amorphous Al2O3 with 7.2 OH/nm², reaction Hf(NEtMe)4 → Hf(NEtMe)3* + NEtMe* (Hf(NEtMe)4 = tetrakis(ethylmethylamido)hafnium), supercell area of 2.22 nm² by optB88-vdW//r2SCAN+rVV10 (remark: not checked against measurements; one patch of a glass that a learned potential made; the slab has a lower form) => annealed-surface reaction energy, separated reactants to adsorbed products -1.71 eV
isolated neutral Ne–Ga diatomic system, lowest electronic state found, positive when Ga carries the partial positive charge by scalar-relativistic r2SCAN => μ at 1 Å separation -3.98 D, μ at 1.1 Å separation -3.86 D, μ at 1.2 Å separation -3.72 D, μ at 1.3 Å separation -3.54 D, μ at 1.4 Å separation -3.31 D, μ at 1.5 Å separation -3.04 D
the reaction Cu(C2H4)* → Cu* + C2H4* on Cu(111) by harmonic transition-state theory on optB88-vdW//rev-vdW-DF2 (remark: the same calculation in rev-vdW-DF2 missed its lab check on barriers) => 200 °C forward rate constant, log10(k/s⁻¹) 5.8, 300 °C forward rate constant, log10(k/s⁻¹) 7.1, 400 °C forward rate constant, log10(k/s⁻¹) 8.1, common logarithm of the rate constant of the back reaction in s⁻¹ per site, at 300 °C and unit coverages 12.4
post-reaction complex of the ligand exchange Al(C2H5)3 + AlH3 → AlH(C2H5)2 + AlH2(C2H5) in the gas phase, singlet spin state by PBE0-D3(BJ)//ωB97X-D3(BJ) (remark: not checked against measurements) => enthalpy change from the free reactants at 298 K -153.1 kJ mol⁻¹
Si(100)-(2×1) surface with one OH and one H per dimer (all OH on one side of the dimer row) after substitution of F for OH at 1.7 sites/nm², recoil ejection of F from the surface, F atom 0.66 Å below the topmost atom, with 1 F-Si bond to the surface, recoil along the outward surface normal, 1.18 nm² cell, 0 K by r2SCAN molecular dynamics (remark: this method missed its lab check on differences between elements' cohesive energies) => threshold energy for recoil ejection 6.72 eV, threshold recoil energy divided by the unrelaxed removal energy 1.16
clean Mo(110), reaction Mo(NMe2)4 → C8H23MoN4* + H* (by C-H scission; Mo(NMe2)4 = tetrakis(dimethylamido)molybdenum) at a full inhibitor layer of butanethiol (bound by BuSH → C4H9S* + ½ H2; 5.9 per nm²), less one molecule per cell,, supercell area of 1.54 nm² by r2SCAN+rVV10 (remark: not checked against measurements; a product has no bond to the surface, and might desorb) => reaction energy before product desorption, relative to the separated reactants 0.51 eV
Si(nPr)Cl3 adsorbed on bare W(110), molecularly adsorbed at 0.88 per nm² by r2SCAN+rVV10 (remark: at best metastable, as a reacted form is lower in r2SCAN+rVV10) => net atoms-in-molecules (Bader) charge on the adsorbate -0.12 e, adsorbate-induced work function change -0.93 eV
the second transition state in the aqueous cleavage of the Si-N bond of Si(NH2)2F-NHSiH3 (a cluster model of silicon nitride) by acetic acid, 3 further explicit waters, etchant at 1 mol/L, associative path; at this point: H transfer by ωB97M-V/SMD//B3LYP-D4 => bond order (Wiberg) of the Si–N linkage to the departing fragment 0.76, central Si atomic charge (IAO) 1.81 e, leaving N atom charge (IAO) -1.18 e
Ga substituting for one Si atom at a depth of 1.9 Å in Si-terminated NbSi2(10-12) by rev-vdW-DF2 => Ga height above the topmost atoms of the clean surface -1.94 angstrom, Ga off-centering distance 0.06 angstrom, shortest Ga–Si distance 2.53 angstrom, shortest Ga–Nb distance 2.62 angstrom, Ga Bader charge -0.20 e, maximum host-atom displacement 0.07 angstrom
a shorted capacitor of tetragonal (P4mm) PbTiO3 (001) between Co-ended CoAl(001) electrodes, 17 cation planes thick, ending in PbO, CsCl-type CoAl strained to fit the film, abrupt single-domain model by spin-polarized r2SCAN+rVV10 on geometries relaxed without spin (remark: the same calculation in HSE06 missed its lab check; sensitive to spin; carriers spilled into the film in r2SCAN+rVV10, so barriers and fields reflect a pinned band edge, not the interface) => n-type SBH (polarization away from the interface) 0.28 eV, EC − EF at the interface that the polarisation points towards -0.10 eV, EF − EV at the interface that the polarisation points away from 1.74 eV, hole Schottky barrier height with polarization pointing toward the interface 2.12 eV
metal-insulator-metal stack (amorphous SiO2, Mo(110) electrodes, O excess of 1.8 atoms/nm²), O atom (bonded to 2 Si at 1.64 to 1.70 Å with an angle of 102°; 3.6 Å from the defect's centre; 3.2 Å into the amorphous SiO2 from the electrode's outer plane) at Cl on O's site (2.0 Å into the amorphous SiO2 from the electrode's outer plane) in a stack by LAK ΔSCF on r2SCAN geometries (remark: atoms' shifts narrowly missed their lab check; one small model of the interface; the stack has a lower, rebuilt form; includes a wider rearrangement of the stack; atoms move off their sites) => O 1s BE shift vs. the same atom without the defect -1.31 eV
HCHO_ads → CH2_ads + O_ads on silicon-terminated TiSi2(111) with the C54 structure by optB88-vdW//rev-vdW-DF2 (remark: the same calculation in rev-vdW-DF2 missed its lab check) => Ea from the adsorbed reactant 0.55 eV, apparent activation barrier, referenced to the gas-phase reactant -0.98 eV